The band of the O-H stretch of weakly hydrogen-bonded OH bonded to Si (the 2nd highest in wavenumber of 3 such; one mode per cell) at the reacting site after the step Hf-O-H* + ZrCl4 → Hf-O-ZrCl3* + HCl (earlier: HfCl4 binds at O-H and loses Cl as HCl, then H2O replaces the grafted group's Cl with OH, releasing HCl (three times)) on (101)-oriented alpha-cristobalite SiO2 with 4.9 Q3 Si-OH surface sites per nm² (cell covering 1.6 square nanometres) was studied in DFT (PBEsol) (remark: not checked against measurements; the product may have lower forms; rough, from few k-points), where its IR band intensity per simulation cell (sum over both field directions parallel to the surface) equals 500 km/mol.